First-principles data

HSE06 ΔSCF on r²SCAN+rVV10 geometries run on bare, unpassivated (110) GaAs, surface As atom (bonded to 3 Ga, and to Hf of the adsorbate; 0.1 Å below the adsorbate-free surface's top heavy atom) beside intact adsorbed Hf(NMe2)4, areal coverage of 0.74 per square nanometer (remark: its lab check passed, but had no case like this; its calibration, in a metal, may not carry over) finished: As 3d5/2 binding energy (referenced to the vacuum level of the adsorbate-free surface, calibrated to one measured line) = 45.39 eV